First-principles data

* LaPdSn (Pnma): DFT-r2SCAN resistivity times mean free path along worst axis 26.1 ×10⁻¹⁶ Ω m²
* Pd₄CuSn (C2/m): DFT-r2SCAN resistivity times mean free path along worst axis 12.7 ×10⁻¹⁶ Ω m²